First-principles data

Q: What does HSE06 hybrid DFT give for NaCu2AsTe4 in I-42m (remark: doubtful)?
A: The conduction-band effective mass is 0.56 m₀.

Q: What does DFT (PBEsol) give for ScMn5 in F-43m (remark: not the ground state)?
A: The bulk modulus is 192 GPa.

Task: estimate the PET-OMat-S (machine-learned potential) result for Ti2TaSn in P4/mmm.
Answer: C44 79.84 GPa, Hill-averaged Poisson ratio 0.303, vL (polycrystal) 4.771 km/s, shear sound speed (polycrystalline) 2.537 km/s and elastic-constant Debye temperature TD 320.2 K

Task: estimate the SOGGA result for Au2MgZn in P4/mmm.
Answer: lowest zone-centre optic mode frequency (negative when imaginary) 68.28 1/cm

Q: What does PET-OMat-S (machine-learned potential) give for Zn6SeTe5 in P3m1 (remark: without LO-TO splitting)?
A: The top zone-centre optical mode is 209 1/cm.

Task: estimate the DFT (PBEsol) result for WVC2 in P31m.
Answer: intrinsic resistivity at 300 K 42.6 μΩ-cm

Task: estimate the LAK result for Au2Cu3 in I4/mmm (at 6 GPa).
Answer: calculated VBM–CBM gap 0.00 eV

Q: What does r2SCAN+rVV10 give for Mo3S5Se in R3?
A: The conduction-band effective mass is 0.74 m₀.

Q: What does rSCAN give for Ti3Rh in Pm-3m?
A: The DOS within ~0.2 eV of EF is 1.557 states/eV per atom and the mean Fermi velocity ⟨vF⟩ is 2.588 10⁵ m/s.

Task: estimate the MS1 result for BaSnS3 in R-3c.
Answer: atomic volume 25.6 A^3/atom

Q: What does r2SCAN meta-GGA give for HfTaGa in Ima2?
A: The DOS within ~0.2 eV of EF is 0.351 states/eV per atom, the directionally averaged bare plasma frequency is 3.119 eV and the mean ρ0 × λ over crystal directions is 23.61 10⁻¹⁶ Ω m².

Q: What does PBEsol0 give for NaGdSe2 in R-3m ((0001) biaxial strain, ε = -0.8%)?
A: The calculated VBM–CBM gap is 2.85 eV.